Simulation summary

Calculations on orthorhombic LuAlC [Cmcm] with r²SCAN+SOC yield a density of states within about 0.2 eV of the Fermi level of 0.110 states/eV per atom. With MS-PBEl, we obtain for monoclinic Ti₂Al₂C₃ [C2/m] (applied [001]–[010] shear of +6.75%) a density of states within about 0.2 eV of the Fermi level of 0.324 states/eV per atom. With PBEsol, we obtain for monoclinic RbCo₃O₆ [C2/m] (-1% biaxial strain parallel to (010)) a density of states within about 0.2 eV of the Fermi level of 0.674 states/eV per atom, a spin polarisation near the Fermi level of -89.78 %, a largest spin moment on one atom of 0.541 μB, an energy relative to the unstrained cell of 1.575 meV/atom and a mean in-plane stress, positive in tension of -1.586 GPa. Calculations on tetragonal TaTi₆ [I4/mmm] with LDA yield a density of states within about 0.2 eV of the Fermi level of 2.107 states/eV per atom. With vdW-DF-C09, we obtain for orthorhombic Y₃GaSe₂ [Immm] (under 6 GPa pressure) a density of states within about 0.2 eV of the Fermi level of 0.222 states/eV per atom. With TM, we obtain for YNiMn [Pmma] a density of states within about 0.2 eV of the Fermi level of 1.291 states/eV per atom. Calculations on RuPt2Ni2Ga5 [P4mm] (at 2 GPa) with r2SCAN yield a density of states within about 0.2 eV of the Fermi level of 0.378 states/eV per atom. Calculations on rhombohedral Pd₃Sn₄ [R3̄m] with vdW-DF2 yield a density of states within about 0.2 eV of the Fermi level of 0.483 states/eV per atom. Calculations on rhombohedral CaAu₄In₂Sn [R3̄m] with SOGGA yield a density of states within about 0.2 eV of the Fermi level of 0.362 states/eV per atom. With r2SCAN, we obtain for tetragonal SrRhIrGe₂ [I4̄m2] a density of states within about 0.2 eV of the Fermi level of 0.245 states/eV per atom. With PBEsol, we obtain for tetragonal Ta₅Mn₄Ir [P4/mmm] (-1.2% uniaxial deformation along [110]) a density of states within about 0.2 eV of the Fermi level of 0.633 states/eV per atom, an energy relative to the unstrained cell of 1.414 meV/atom and a uniaxial stress, positive in tension of -2.820 GPa. With PBEsol, we obtain for Li2CaZrAs4 [P4mm] (-0.75% biaxial strain in the (110) plane) a density of states within about 0.2 eV of the Fermi level of 0.330 states/eV per atom, an energy relative to the unstrained cell of 0.914 meV/atom and a mean in-plane stress, positive in tension of -0.998 GPa.